1. Co2 Cu1 Hf3 [No. 123], Fe atom occupying a Cu lattice site (FeCu), site fraction 1/4: r²SCAN+rVV10 (remark: doubtful: it includes the strain energy of another functional's geometry) energy of substitution -2.58 eV
2. tetragonal Mg₂TiO₄, Au atom occupying a Mg lattice site (AuMg) (4-fold site), site fraction 1/8: vdW-DF-cx (remark: doubtful: it includes the strain energy of another functional's geometry) energy of substitution 7.37 eV
3. ordered K₂.₅Li₀.₅Sb [No. 166], Mg atom occupying a Li lattice site (MgLi), site fraction 1/4: DFT-LDA (remark: doubtful: it includes the strain energy of another functional's geometry) energy of substitution 0.99 eV
4. Nb5 S4 [No. 87], P atom occupying a S lattice site (PS), site fraction 1/12: r2SCAN meta-GGA energy of substitution 0.16 eV
5. HfNb2Se6, Sb substituting for Nb in a sheet, 1 in 6: PET-OMat-S (machine-learned potential) energy of substitution 2.04 eV
6. LiCu2SbSe4 [I-42m], Sn substituting for Sb, 1 in 4: PET-OMat-S (machine-learned potential) energy of substitution -0.76 eV
7. B2 RuSi, Mn atom occupying a Ru lattice site (MnRu), site fraction 1/16: HSE06 hybrid DFT energy of substitution 2.25 eV
8. In1 N6 Sc2 Y3 [No. 5], Sr atom occupying an Y lattice site (SrY) (site 1 of 3), site fraction 1/9: PET-MAD-S 1.6 (machine-learned potential) energy of substitution 3.36 eV
9. Ag1 Bi1 S4 Sn1 [No. 74], Ga atom occupying a Sn lattice site (GaSn), site fraction 1/4: HSE06 hybrid DFT (remark: doubtful: it includes the strain energy of another functional's geometry) energy of substitution 0.50 eV
10. Sc4Ru2GaSn [R-3m], As substituting for Sn, 1 in 4: DFT (PBEsol) energy of substitution -0.67 eV
11. Sc5GeTe5 [P-1], I substituting for Te (site 3 of 3), 1 in 15: DFT (PBEsol) energy of substitution 0.17 eV
12. Mg3HgZn4Te8 [P3m1], Cu substituting for Zn (site 1 of 4), 1 in 12: optPBE-vdW (remark: doubtful: it includes the strain energy of another functional's geometry) energy of substitution 1.29 eV